With MACE-MPA-0 (machine-learned potential), we obtain for monoclinic ScLaO3 (space group P21/m) a GH of 43.85 GPa, a Hill-averaged Young's modulus of 114.2 GPa, a Γ-point frequency of the computational cell's topmost phonon branch of 580.6 cm-1, a VRH Poisson's ratio of 0.302, a longitudinal wave speed cL in a polycrystal of 5.713 km s⁻¹ and a polycrystalline shear wave velocity of 3.044 km s⁻¹. With PBEsol, we obtain for a neutral Zn monovacancy in orthorhombic ZnS (space group Imm2) (+0.75% biaxial strain in the (110) plane, 32-atom supercell) an average outward relaxation of the first-neighbor shell around the defect of -0.062 Å and a maximum change in position of a host atom of 0.070 Å. With PET-MAD-S 1.6 (machine-learned potential), we obtain for hexagonal MoZrN2 (space group P-6m2) a formation energy of -1.0 eV atom⁻¹. With LDA, we obtain for orthorhombic IrSbS (space group Pmn21) an average electron effective mass of 0.49 m0.